crystal, symmetry, theory, remark, result
NbMnGe, P-62m, DFT (r2SCAN), -, largest atomic moment 3.28 μB; magnetisation 0.00 T; size of the spin polarisation at Fermi level 0.00 %; lead of parallel spins over the best other order -38 meV per magnetic atom
VOF, P212121, r2SCAN+U, -, largest atomic moment 1.54 μB; magnetisation 0.77 T; lead of parallel spins over the best other order 54 meV per magnetic atom
BaNi3Se4, P-1, DFT (r2SCAN), -, largest atomic moment 1.17 μB; magnetisation 0.03 T
CoGa6O, P21/c, DFT (r2SCAN), the magnetic order is undecided, largest atomic moment 0.49 μB; magnetisation 0.00 T; size of the spin polarisation at Fermi level 0.00 %; lead of parallel spins over the best other order -2 meV per magnetic atom
Mn3PtSb2, P-4m2, DFT (r2SCAN), -, largest atomic moment 4.07 μB; magnetisation 0.50 T; size of the spin polarisation at Fermi level 67 %; lead of parallel spins over the best other order -334 meV per magnetic atom
Lu2Co15Ru2, Cm, DFT (r2SCAN), -, largest atomic moment 1.99 μB; magnetisation 1.35 T; size of the spin polarisation at Fermi level 55 %; lead of parallel spins over the best other order 62 meV per magnetic atom
CrZrSe3F, P-1, r2SCAN+rVV10, the magnetic order is undecided, largest atomic moment 2.98 μB; magnetisation 0.28 T; size of the spin polarisation at Fermi level 76 %; lead of parallel spins over the best other order 0.0 meV per magnetic atom
RuIrTeO6, P21, r2SCAN+rVV10, -, largest atomic moment 0.70 μB
Co2Zr2TaN5, C2/m, DFT (r2SCAN), -, largest atomic moment 1.84 μB; magnetisation 0.00 T; lead of parallel spins over the best other order -24 meV per magnetic atom
ZrTiO3, P-1, r2SCAN+U, -, largest atomic moment 1.21 μB; magnetisation 0.00 T; lead of parallel spins over the best other order -94 meV per magnetic atom
SrMnO2, Pmmn, DFT (r2SCAN), -, largest atomic moment 3.93 μB; magnetisation 0.00 T; lead of parallel spins over the best other order -106 meV per magnetic atom
CoCrO4H2, R-3m, r2SCAN+U, -, largest atomic moment 2.40 μB; magnetisation 0.00 T; lead of parallel spins over the best other order -34 meV per magnetic atom
Y2Sc2ZrP3, P1, r2SCAN+rVV10, -, largest atomic moment 0.95 μB; magnetisation 0.01 T; size of the spin polarisation at Fermi level 0.00 %; lead of parallel spins over the best other order -19 meV per magnetic atom
V5CrGa3N3, C2/m, DFT (r2SCAN), -, largest atomic moment 2.30 μB; magnetisation 0.00 T; size of the spin polarisation at Fermi level 0.00 %
VCo, Pm-3m, r2SCAN+rVV10, -, largest atomic moment 1.55 μB; magnetisation 0.96 T; size of the spin polarisation at Fermi level 63 %; lead of parallel spins over the best other order 78 meV per magnetic atom
FeIr, P63/mmc, DFT (r2SCAN), -, largest atomic moment 3.05 μB; magnetisation 0.00 T; size of the spin polarisation at Fermi level 0.00 %; lead of parallel spins over the best other order -139 meV per magnetic atom
ScMn3P3, P21/m, r2SCAN+rVV10, -, largest atomic moment 3.96 μB; magnetisation 0.00 T; size of the spin polarisation at Fermi level 0.00 %; lead of parallel spins over the best other order -141 meV per magnetic atom
PdRuMoO6, Pnnn, DFT (r2SCAN), the magnetic order is undecided, largest atomic moment 0.90 μB; magnetisation 0.00 T; size of the spin polarisation at Fermi level 0.00 %; lead of parallel spins over the best other order -1 meV per magnetic atom
LaMnHfO5, P4/nmm, r2SCAN+U, -, largest atomic moment 3.29 μB; magnetisation 0.00 T; lead of parallel spins over the best other order -6 meV per magnetic atom
PrCo3Cu2, P6/mmm, DFT (r2SCAN), 4f moments left out, largest atomic moment 1.75 μB; magnetisation 0.00 T; size of the spin polarisation at Fermi level 0.00 %; lead of parallel spins over the best other order -34 meV per magnetic atom
Mn2IrPd2Be, Pm, DFT (r2SCAN), -, largest atomic moment 3.70 μB; magnetisation 0.03 T; size of the spin polarisation at Fermi level 16 %; lead of parallel spins over the best other order -147.1 meV per magnetic atom
Cr2(CN2)3, R-3c, DFT (r2SCAN), -, largest atomic moment 2.48 μB; magnetisation 0.57 T; lead of parallel spins over the best other order 22 meV per magnetic atom
Sr3Cu2Tc3O10, P-1, r2SCAN+U, -, largest atomic moment 1.54 μB; magnetisation 0.00 T; lead of parallel spins over the best other order -306 meV per magnetic atom
HfV2Co, R3m, DFT (r2SCAN), -, largest atomic moment 1.46 μB; magnetisation 0.20 T; size of the spin polarisation at Fermi level 19 %
MnRuCu3As, P21/m, DFT (r2SCAN), -, largest atomic moment 3.95 μB; magnetisation 0.00 T; size of the spin polarisation at Fermi level 0.00 %; lead of parallel spins over the best other order -6 meV per magnetic atom
YZr2Te3, P-6m2, r2SCAN+rVV10, the magnetic order is undecided, largest atomic moment 0.27 μB; magnetisation 0.06 T; size of the spin polarisation at Fermi level 61 %
GeMo2N4, Aea2, DFT (r2SCAN), -, largest atomic moment 0.92 μB; magnetisation 0.00 T; size of the spin polarisation at Fermi level 0.00 %; lead of parallel spins over the best other order -175.6 meV per magnetic atom
Ba2FeCrO5, Pmma, r2SCAN+U, -, largest atomic moment 3.56 μB; magnetisation 0.00 T; lead of parallel spins over the best other order -182 meV per magnetic atom
Cu2Ni3S4, R3m, r2SCAN+rVV10, -, largest atomic moment 1.27 μB; magnetisation 0.00 T; size of the spin polarisation at Fermi level 0.00 %
CoSbF6, R3, r2SCAN+U+rVV10, -, largest atomic moment 2.57 μB; magnetisation 0.00 T; lead of parallel spins over the best other order -10 meV per magnetic atom
Na3MoF6, P21/c, DFT (r2SCAN), the magnetic order is undecided, largest atomic moment 1.70 μB; magnetisation 0.27 T; lead of parallel spins over the best other order 0.0 meV per magnetic atom
SrAcFeTaO6, P-1, r2SCAN+U, -, largest atomic moment 3.46 μB; magnetisation 0.00 T; lead of parallel spins over the best other order -5.3 meV per magnetic atom